Computed values

Compound & Case & Theory & Remark & Result \\
\hline
CH₂C adsorbed on CoAl(110) exposing both Al and Co atoms & - & optB88-vdW//rev-vdW-DF2 & the same calculation in rev-vdW-DF2 missed its lab check & E_f (vs. CH₄(g), H₂(g)) 1.78 eV \\
gaseous NbS & name: niobium monosulfide & ωB97M-V without VV10//ωB97X-D3(BJ) & not checked against measurements & mean static electronic polarisability 15.6 Å^3 \\
HCl-treated Si(111) (starting termination of one H per top Si, uptake of 5.2 HCl per nm²) & recoil ejection of Cl from the surface, Cl knocked outward at 0° to the surface normal, no atom higher, 1 Cl-Si bond to the substrate, 1.15 nm² supercell at 0 K & r²SCAN & Bader's method divides the host's own bonds unreliably & pre-recoil average Bader net charge of the silicon atoms bonded to it 1.83 e \\
bare W(100) surface & one impact of a neutral 8 eV He atom, 0° off-normal, 0 K slab, initial line of flight 1.18 Å from W in the top layer and 1.37 Å from W at z = 1.5 Å, depth z positive into the slab from the outermost host atom & r²SCAN molecular dynamics & one trajectory, not a mean & projectile nearest-neighbour distance after 23.8 fs 1.44 Å; projectile nearest-neighbour distance after 25.9 fs 1.38 Å; projectile nearest-neighbour distance after 37.1 fs 1.77 Å; projectile nearest-neighbour distance after 45.8 fs 2.13 Å; projectile nearest-neighbour distance after 53.2 fs 2.87 Å; projectile nearest-neighbour distance after 60.3 fs 3.91 Å \\